* Sc3Fe2Mn6Ni (space group R-3m): DFT (PBEsol) net spin moment 0.40 Bohr magnetons per atom